Calculated properties

Task: estimate the r2SCAN result for orthorhombic SrPd<sub>2</sub>Al in Pmmn.
Answer: degree of current spin polarization (negative when minority-spin dominated) 0.00 %, minimum directional plasma frequency 2.24 eV, highest Drude plasma frequency along any direction 5.58 eV, ρλ product 18.9 10⁻¹⁶ Ω m², minimum ρλ over the transport axes 13.6 10⁻¹⁶ Ω m² and highest ρλ among the transport axes 50.1 10⁻¹⁶ Ω m²

Q: What does r2SCAN give for tetragonal Nb<sub>3</sub>Au<sub>2</sub> in I4/mmm?
A: The degree of current spin polarization (negative when minority-spin dominated) is 0.00 %, the minimum directional plasma frequency is 3.53 eV, the highest Drude plasma frequency along any direction is 4.52 eV, the ρλ product is 12.4 10⁻¹⁶ Ω m², the minimum ρλ over the transport axes is 10.9 10⁻¹⁶ Ω m² and the highest ρλ among the transport axes is 17.0 10⁻¹⁶ Ω m².